{"formula": "Na2ZnGeCl6", "sg": "R3", "xc": "HSE06", "average volume per atom [Å3/atom]": 27.1}